Calculated properties

gaseous AlBr3(SMe2), name: tribromo(dimethyl sulfide)aluminium by binary-encounter-Bethe (BEB) theory on G0W0 levels//ωB97X-D3(BJ) (remark: this method missed its lab check) -> peak electron-impact TICS 25.6 Å²